DFT results

trigonal LaYLu2O6 in P-3m1
functional: HSE06@PBE
theoretical minimum direct band gap: 4.926 eV

tetragonal Sc2V2PtCu in P4/mmm
functional: DFT (PBE)
remark: doubtful: it includes the strain energy of another functional's geometry
ΔHf: -0.1 eV/atom

beta-HGaO2, (001)-plane biaxial strain: +2%
functional: HSE06@PBE
theoretical minimum direct band gap: 4.691 eV
experimental value: HGaO2 (α, orthorhombic, Pnma): optical gap 5.27 eV (direct allowed, sol-gel film on quartz annealed at 300 C, UV-VIS absorption)

SnIn2Te4, free-standing 2D crystal
functional: r2SCAN meta-GGA
D(E) averaged from about 0.2 eV below to about 0.2 eV above EF: 0.208 states/eV per atom